{"compound": "BaMg2S3 (barium magnesium sulfide)", "space_group": "Immm", "method": "LDA", "calculated smallest direct gap [eV]": 2.129}
{"compound": "Ba2AgAuSb2 (barium silver gold antimonide)", "space_group": "Pc", "system": "uniaxial strain ∥ [100]: +0.5%", "method": "HISS", "calculated smallest direct gap [eV]": 0.651, "energy relative to the unstrained cell [meV/atom]": 0.138, "uniaxial stress, positive in tension [GPa]": 0.278}